DFT (PBE) predicts that CaPb₂TeO₆ (space group Fm3̄m, cubic) has a cell volume per atom of 15 A^3/atom.
MACE-MPA-0 (machine-learned potential) predicts that Co₃PdCu₂ (space group P3m1, trigonal) has a Hill shear modulus of 78.59 GPa, a Young's modulus (Voigt–Reuss–Hill average) of 203.1 GPa, a single-crystal elastic constant C11 of 294.1 GPa, a single-crystal elastic constant C12 of 123.9 GPa, a single-crystal elastic constant C13 of 81.60 GPa and a single-crystal elastic constant C33 of 304.9 GPa.
DFT (PBE) gives LuSc3Ga2Al2O12 (space group R3) a cell volume per atom of 11 A^3/atom.
r²SCAN+rVV10 predicts that SrAl2HfO6 (space group P4/mmm) has a cell volume per atom of 10 A^3/atom.
PW91 predicts that an atomically thin sheet of MoTe₂ has an IP of 4.9 eV.
DFT (PBE) gives In3NPAs (space group Imm2) (+6.75% shear strain between [010] and [001]) an elastic strain energy of 12.60 meV atom⁻¹ and a stress in shear of 2.531 GPa.
DFT (PBEsol) predicts that Fe₂Co₃Pd₃ (space group R3̄m, rhombohedral) has a formation energy of 0.1 eV/atom.
DFT (PBEsol) predicts that ZrSn₃O₈ (space group P2, monoclinic) has a Zr-site bond length averaged over the 6 nearest neighbours of 2.106 Å.